Crystal & Method & Remark & Result \\
\hline
single Au adatom on θ-TaN(0001), with a full layer of NH in the places of the next N & rev-vdW-DF2 & an idealized termination & distance to the nearest H atom (at its lowest site) 2.27 Å; height above the clean surface's outermost atom (at its lowest site) 1.76 Å; Bader charge (at its lowest site) -0.48 e; magnitude of its Hirshfeld spin moment (at its lowest site) 0.00 μB \\
a single Mg adatom on Si(111), with one CH3 on each top Si atom & r²SCAN+rVV10 & - & distance to the nearest H atom (at its lowest site) 3.51 Å; height above the clean surface's outermost atom (at its lowest site) 3.16 Å; Bader charge (at its lowest site) 0.05 e; magnitude of its Hirshfeld spin moment (at its lowest site) 0.00 μB \\
single W adatom on diamond(111), with one H on each top C atom & r²SCAN+rVV10 & a lower site between the capping atoms may have been missed & distance to the nearest H atom (at its lowest site) 2.57 Å; height above the clean surface's outermost atom (at its lowest site) 2.14 Å; Bader charge (at its lowest site) 0.04 e; magnitude of its Hirshfeld spin moment (at its lowest site) 5.61 μB \\
isolated Pt adatom on H-covered Ru(0001) (1 ML H, fcc sites) & r²SCAN+rVV10 & a lower site may have been missed & distance to the nearest H atom (at the easiest hop's saddle) 1.75 Å; height above the clean surface's outermost atom (at the easiest hop's saddle) 1.08 Å; Bader charge (at the easiest hop's saddle) -0.16 e; magnitude of its Hirshfeld spin moment (at the easiest hop's saddle) 0.00 μB \\
lone Ru adatom on TiN(111) with a complete NH adlayer where the next N atoms would sit & r²SCAN+rVV10 & an idealized termination & distance to the nearest H atom (at the easiest hop's saddle) 1.61 Å; height above the clean surface's outermost atom (at the easiest hop's saddle) 0.27 Å; Bader charge (at the easiest hop's saddle) 0.69 e; magnitude of its Hirshfeld spin moment (at the easiest hop's saddle) 0.21 μB \\